Computed values

Task: estimate the PBEsol ΔSCF on r2SCAN geometries result for an In substitutional on Si in 4H-SiC (4H polytype, charge -1, on the Si site with 4 C at 1.89 to 1.90 Å, atom: C with 3 Si at 1.83 Å and 1 In at 2.12 Å, 2.1 Å from the defect) (remark: such values missed their lab check).
Answer: C 1s BE shift referenced to the same crystallographic site in the pristine host -0.99 eV and C 1s core-level binding energy shift relative to the average over C sites in the perfect crystal -0.96 eV

Q: What does rev-vdW-DF2 give for cyclo[C(CH3)(SiI)CHCHCHCH] adsorbed on Si-terminated ZrSi2(021) (axes c < a < b)?
A: The Bader charge on the adsorbate (net) is -1.28 e, the adsorption-induced work function change at a coverage of one adsorbate per 0.92 nm² is -0.68 eV and the highest-frequency harmonic mode of the adsorbate is 3110 cm^-1.

Task: estimate the r2SCAN+rVV10 result for a Cl atom (bonded to Al; accepting an H bond from O; one of 3 alike) of intact adsorbed AlCl3 on a-SiO2 with OH coverage of 4.1 nm⁻² (θ = 0.69 nm⁻²) (remark: one small patch, and a learned potential made the glass; the surface is metastable, as it has a lower form).
Answer: length of the Cl–Al bond 2.12 angstrom, accepted H-bond length (H···acceptor, O donor) 2.52 angstrom and z − z(top heavy atom of the adsorbate-free surface) 2.5 angstrom

Q: What does r2SCAN with HSE06 band edges give for interstitial B in cubic Sc2O3 (No. 206) (remark: a lower state may be missing; a charge may not be stable; the host's gap may be too narrow)?
A: The trap level Et − Ev (0/1+) is 4.39 eV, the trap depth Ec − Et (0/1+) is 1.30 eV, the trap level Et − Ev (1-/0) is 4.61 eV and the trap depth Ec − Et (1-/0) is 1.08 eV.

Q: What does transition-state theory on optB88-vdW//r2SCAN+rVV10 give for the reaction O-H* + Ru(EtCp)2 → O-Ru(EtCp)* + EtCpH (Ru(EtCp)2 = bis(ethylcyclopentadienyl)ruthenium) at a full inhibitor layer of bis(dimethylamino)dimethylsilane (bound by SiMe2(NMe2)2 + H* → SiC4H12N* + C2H7N; 2.0 per nm²) on amorphous TiO2 with 4.1×10¹⁴ OH/cm² (10 Pa gas pressure, 1.46 nm² cell) (remark: not checked against measurements; one patch of a glass that a learned potential made; with estimated vibrations)?
A: The Arrhenius desorption energy E_des of the gaseous product, T = 250 °C is 0.86 eV and the log10 k in s⁻¹ for the product desorption step at 250 °C is 10.0.

Q: What does r2SCAN+rVV10 give for the reaction Si-N + HF → Si-F + H-N of one molecule with one Si-N bond in a-Si3N4 (in the product state for one representative 1.74 Å Si–N bond, attacked Si initially coordinated by 4 N, leaving N by 3 Si at 93° and 145° to that bond) (remark: a learned potential made the glass; the molecule splits at another bond first; the attacked bond doesn't fully break)?
A: The distance of the departing nitrogen atom from the attacked silicon atom is 1.87 angstrom, the Si(attacked)–F(molecule) distance is 1.76 angstrom, the F(molecule)–H(transferred) distance is 2.66 angstrom and the distance between the leaving-group nitrogen and the transferring hydrogen is 1.04 angstrom.

Q: What does RPBE//rev-vdW-DF2 give for MoZn7 (Fm-3m) (remark: not checked against measurements)?
A: The temperature-dependent free energy of formation evaluated at 200 °C in the harmonic approximation is 0.011 eV/atom, the temperature-dependent free energy of formation evaluated at 300 °C in the harmonic approximation is 0.014 eV/atom and the temperature-dependent free energy of formation evaluated at 400 °C in the harmonic approximation is 0.017 eV/atom.

Q: What does LAK on r2SCAN geometries give for Mo-doped ZnO (P63mc, 2.78% of Zn sites substituted, 1.2×10²¹ cm⁻³) (neutral dopants in a periodic supercell, lattice constants fixed at the undoped r2SCAN values, 3m site symmetry, without SOC) (remark: the same calculation in HSE06 missed its lab check)?
A: The electron optical effective mass is 0.606 m_0 and the Drude plasma frequency is 2.31 eV.

Task: estimate the transition-state theory on HSE06-D3(BJ)//r2SCAN+rVV10 result for the reaction F* + MoOCl4 → MoOFCl4* (bound by one of its O in the place of that F) on amorphous Al2O3 with 7.2 F per nm² (1.11 nm² cell, gas at 10 Pa) (remark: r2SCAN+rVV10 missed its lab check on sticking probabilities; includes a rearrangement of the surface; one patch of a glass that a learned potential made; the slab has a lower form; with estimated vibrations).
Answer: lg(k/s⁻¹) for the reaction starting from the adsorbed state, 250 °C 0.0

Q: What does PBEsol at r2SCAN's lattice give for substitutional Ge next to interstitial O in c-Si (charge 0, C1 but nearly Cs symmetry, local vibrational mode: the highest of 2, an asymmetric Si-O-Si stretch)?
A: The ω_harm (64-site cell, 1 k-point) is 1070 cm^-1.

Task: estimate the HSE06 on r2SCAN geometries result for a Zn atom (neighbours O at 1.91, 1.93, 1.94 and 2.03 Å; nearest metal Zn at 2.91 Å; 4.03 Å from the defect) at interstitial H (charge 0; as H on metal; nearest metals Zn at 1.7 Å, Zn at 1.8 Å, Zn at 2.1 Å, Ga at 3.3 Å and Ga at 3.5 Å) in amorphous GaZnO_x (Ga/Zn = 2/1) (remark: a learned potential made the glass; this form is never the stable one in HSE06).
Answer: s contribution to the local spin moment in the PAW sphere -0.003 electrons, p-electron spin moment of the atom within its PAW sphere -0.002 electrons and d-orbital spin population in the atom's PAW sphere 0.008 electrons

Q: What does harmonic transition-state theory on optB88-vdW//rev-vdW-DF2 give for the reaction Ir(MeCp)(chd)* → Ir(cyclo[CH2CHCHCHCHCH])(MeCp)* + H* on Ir(111) precovered with 3.7 NH per nm² (1.61 nm² cell, chd: 1,3-cyclohexadiene) (remark: the same calculation in rev-vdW-DF2 missed its lab check on clean surfaces' barriers; the barrier may be too high, as the path starts above the reactants' lowest state; the layer rearranges into a higher form than its reference, and a lower one may exist; the search may have missed a lower arrangement of the layer; may be too fast, as any rise to the separated fragments isn't counted)?
A: The log10 of the forward rate constant in s⁻¹ at 200 °C is -1.0, the log10 of the forward rate constant in s⁻¹ at 300 °C is 1.4, the log10 of the forward rate constant in s⁻¹ at 400 °C is 3.0 and the common logarithm of the reaction probability per surface collision from the gas phase at 300 °C, layer blocking not included is -6.9.